Task: estimate the rev-vdW-DF2 result for Ta(NH$_2$)F$_5$ adsorbed on the N termination of epsilon-TaN(10$\bar{1}$1) (remark: a bond is so stretched that an adsorbate may be little more than its pieces; some starts fell apart, so it may be short-lived).
Answer: longest N-H bond length within the adsorbate 1.03 Å